Ru2NiAl3 (Cmmm), under +0.75% of biaxial strain in the (001) plane / LDA (remark: doubtful) / average DOS within approximately ±0.4 eV of the Fermi level: 0.322 states/eV per atom
EuLu3Hg2Cd2 (P-4m2) / GGA-PBE / average DOS within approximately ±0.4 eV of the Fermi level: 1.237 states/eV per atom / near-EF spin polarization: 42.67 % / largest local magnetic moment (spin contribution): 6.561 μB / excess enthalpy over a mechanical mixture of Fm-3m Eu2HgCd and Fm-3m Lu2HgCd: 19.00 meV per atom
HfSTe (P3m1) / PBE+D3(BJ) / average DOS within approximately ±0.4 eV of the Fermi level: 0.246 states/eV per atom
GeScInSe4 (I-4m2) / GGA-PBEsol / average DOS within approximately ±0.4 eV of the Fermi level: 0.232 states/eV per atom